PdRhSe3 (No. 148), Nb(Rh) defect, 1/6 substitution
functional: r²SCAN
unit-cell parameter a: 6.408 Å
lattice parameter c: 16.96 Å
average distance from the impurity site to the 6 nearest atoms: 2.577 Å
relative change in mean atomic volume: 1.652 %

CrSbS3 (No. 62), P(S) defect (next to 2 Cr and 1 Sb), 1/24 substitution
functional: r²SCAN
unit-cell parameter a: 8.853 Å
unit-cell edge length b: 3.646 Å
lattice parameter c: 12.88 Å
average distance from the impurity site to the 3 nearest atoms: 2.519 Å
relative change in mean atomic volume: -0.411 %

Ga6N3P2As (No. 21), Hg(Ga) defect (site 2 of 2), 16.7% Hg substitution
functional: r²SCAN
unit-cell parameter a: 5.143 Å
unit-cell edge length b: 14.97 Å
lattice parameter c: 5.094 Å
average distance from the impurity site to the 2 nearest atoms: 2.304 Å
relative change in mean atomic volume: 4.725 %

Fe2CoPd (P4/mmm), Rh substituting for Co (14-fold site), 16.7% Rh
functional: PBEsol
unit-cell parameter a: 2.721 Å
lattice parameter c: 19.96 Å
average distance from the impurity site to the 14 nearest atoms: 2.639 Å
relative change in mean atomic volume: 1.530 %

Pd8AuZn2 (No. 71), Ni(Zn) defect, 1/6 substitution
functional: PBEsol
unit-cell parameter a: 4.034 Å
unit-cell edge length b: 6.842 Å
lattice parameter c: 11.86 Å
average distance from the impurity site to the 10 nearest atoms: 2.593 Å
relative change in mean atomic volume: -0.360 %

ZnIn2SiO6 (R-3), Fe substituting for Si, 1 in 4
functional: r²SCAN
unit-cell parameter a: 5.290 Å
lattice parameter c: 13.01 Å
average distance from the impurity site to the 6 nearest atoms: 1.882 Å
relative change in mean atomic volume: 1.010 %

Ti4Fe2As3 (No. 38)
functional: r²SCAN
unit-cell parameter a: 3.469 Å
unit-cell edge length b: 11.50 Å
lattice parameter c: 6.601 Å
calculated density: 6.658 g/cm³
mean NN distance: 2.494 Å
separation of the closest pair of atoms: 2.407 Å

SrScSb (No. 139), Hf(Sc) defect, 1/10 substitution
functional: r²SCAN
unit-cell parameter a: 4.641 Å
lattice parameter c: 16.84 Å
average distance from the impurity site to the 8 nearest atoms: 3.115 Å
relative change in mean atomic volume: -0.427 %